Computed values

Calculations on Sn$_5$Si$_3$ (#156) with PET-OMAD-S (machine-learned potential) (remark: without LO-TO splitting) yield an ω$_{max}$(Γ) of 430 1/cm.
With DFT-PBE, we obtain for Li4InVO6 (Cm) (-0.5% biaxial strain in the (001) plane) a volume per atom of 12.1 Å^3/atom.